First-principles data

* La3AlSn (C2/m): DFT-r2SCAN electric field gradient (EFG) V_zz at aluminum nuclei -0.90 ×10²¹ V/m², Al-site field-gradient asymmetry parameter 0.83, Al quadrupolar coupling magnitude 3.21 MHz, highest ν_NQR(Al) 0.872 MHz, electric field gradient (EFG) V_zz at tin nuclei -3.03 ×10²¹ V/m², Sn-site field-gradient asymmetry parameter 0.63